Computed values

Compound; Method; Remark; Migration barrier of the Ni_Ru–V_Ru complex in the [11̄00] direction [eV]; Migration barrier of the Ni_Ru–V_Ru complex in the [224̄3̄] direction [eV]; Energy barrier for Ni interstitial or interstitialcy migration along [11̄00] [eV]; Energy barrier for Ni interstitial or interstitialcy migration along [224̄3̄] [eV]
Ni diffusion along the (112̄4)[11̄00] symmetric tilt grain boundary in hcp Ru; PBEsol; the same calculation in r2SCAN missed its lab check; 2.03; 1.75; 2.32; 1.98